monoclinic HfO2 (space group P21/c), Os on Hf's site, charge -3, spin 1/2, about C1 symmetry, nucleus: O with 3 Hf at 2.05 to 2.14 Å, 3.21 Å from the atom with the most spin; HSE06 (remark: this charge is never the stable one); oxygen-17 hyperfine interaction tensor eigenvalue closest to zero -0.91 MHz; intermediate-magnitude principal value of the ¹⁷O hyperfine tensor -0.95 MHz; ¹⁷O A-tensor eigenvalue of largest magnitude -3.81 MHz; core spin-polarisation contribution to A_iso(¹⁷O) 0.51 MHz
alpha-Al2O3 (space group R-3c, rhombohedral), La-for-Al substitution next to the O self-interstitial, charge +2, spin 1, about C1 symmetry, nucleus: O with 4 Al at 1.86 to 2.02 Å, 4.81 Å from the atom with the most spin; HSE06; oxygen-17 hyperfine interaction tensor eigenvalue closest to zero -1.80 MHz; intermediate-magnitude principal value of the ¹⁷O hyperfine tensor -1.85 MHz; ¹⁷O A-tensor eigenvalue of largest magnitude -26.7 MHz; core spin-polarisation contribution to A_iso(¹⁷O) 6.78 MHz
beta-Ga2O3 (space group C2/m, monoclinic), Li-for-Ga substitution next to a vacancy on the O sublattice, charge +2, spin 1, on the Ga site with 4 O at a mean 1.84 Å and the O site with 3 Ga at a mean 1.91 Å, about Cs symmetry, nucleus: O with 1 Li at 1.84 Å and 2 Ga at 1.89 to 2.02 Å, with the most spin, mean of 2 alike; HSE06; oxygen-17 hyperfine interaction tensor eigenvalue closest to zero 31.9 MHz; intermediate-magnitude principal value of the ¹⁷O hyperfine tensor 33.0 MHz; ¹⁷O A-tensor eigenvalue of largest magnitude -152 MHz; core spin-polarisation contribution to A_iso(¹⁷O) 52.5 MHz
monoclinic ZrO2, Al-for-Zr substitution next to a F-for-O substitution, charge +1, spin 1/2, on the O site with 3 Zr at a mean 2.09 Å, about C1 symmetry, nucleus: O with 1 Al at 1.98 Å and 3 Zr at 2.15 to 2.34 Å, 2.68 Å from the atom with the most spin; HSE06 (remark: a lower, rearranged state exists); oxygen-17 hyperfine interaction tensor eigenvalue closest to zero 1.69 MHz; intermediate-magnitude principal value of the ¹⁷O hyperfine tensor 1.85 MHz; ¹⁷O A-tensor eigenvalue of largest magnitude -10.7 MHz; core spin-polarisation contribution to A_iso(¹⁷O) 3.19 MHz